1. an O vacancy near the interface of amorphous SiO2 on amorphous InGaZnO4, 1.2 Å into the amorphous InGaZnO4 from interface 2, at a site bonded to 3 In: r²SCAN (remark: one site in one model; one charge is only metastable; the glass itself may hold the carrier; an unsure charge correction; the same calculation in HSE06 missed its lab check) Fermi level above the amorphous InGaZnO$_4$ VBM at which charge states 0 and -1 have equal formation energy 2.47 eV
2. interstitial oxygen near the interface between amorphous Al$_2$O$_3$ and the underlying amorphous InGaZnO$_4$, 5.3 Å into the amorphous InGaZnO4 from interface 2, bonded to 1 Ga + 1 O + 1 Zn at charge +2, bonded to 1 Ga + 2 In at charge -2: r²SCAN (remark: one site in one model; the glass itself may hold the carrier; the same calculation in HSE06 missed its lab check) Fermi level above the amorphous InGaZnO$_4$ VBM at which charge states +1 and 0 have equal formation energy 0.61 eV